unmodified copper (111), ordered monolayer of the thiol C6H6S (R-SH → RS* + ½ H2, R = phenyl), 5.21 molecules/nm², 2 per cell | r2SCAN+rVV10 on rev-vdW-DF2 geometries (remark: not checked against measurements) | substrate work function before coating 4.97 eV
bare Mo(110), ordered monolayer of the phosphonic acid C10H6F17O3P (R-PO(OH)2 → RPO3H* + ½ H2, R = 1H,1H,2H,2H-perfluorodecyl), 2.38 molecules per nm², 1 per cell | optB88-vdW on rev-vdW-DF2 geometries (remark: not checked against measurements; noisy by about 0.05 eV) | substrate work function before coating 4.85 eV